At the r2SCAN ΔSCF on r2SCAN+rVV10 geometries level, a Cl atom (bonded to Ta; Cl-Ta 2.29 Å; one of 2 alike) of intact adsorbed TaCl5 on fluorinated m-HfO2(-111) slab with 18.3 F atoms per nm² of surface (at a coverage of 0.76/nm²) (remark: not checked against measurements; the surface is metastable, as it has a lower form; partly dissociated, with a bond stretched by over 18%; a bond of the surface opens) shows a core-level Cl 2p3/2 binding-energy shift (relative to Cl bonded to Ta in gaseous TaCl5, a mean over 5 such atoms) of -0.11 eV, an initial-state part of the Cl 2p3/2 shift (relative to Cl bonded to Ta in gaseous TaCl5, a mean over 5 such atoms) of 0.81 eV and a final-state (screening) part of the Cl 2p3/2 shift (relative to Cl bonded to Ta in gaseous TaCl5, a mean over 5 such atoms) of -0.92 eV.